Calculated properties

According to SevenNet-l3i5 (machine-learned potential), Mg2TiSn3O10 (Cm) has a volume of 13.1 Å³ per atom.

At the GGA-PBE level, vacancy-ordered double perovskite Rb$_{2}$SnBr$_{6}$(111) surface (18.4 Å slab) shows a computed band gap of 1.45 eV.

At the PET-OMat-S (machine-learned potential) level, neutral V$_{\mathrm{La}}$ in CaLaSn (P6$_{3}$/mmc) (36-atom host supercell, chemical potentials taken from the elemental phases) shows a defect formation energy of 0.65 eV.

At the LDA level, ZrTiGe2Si2 (C2) shows a computed band gap of 0.00 eV.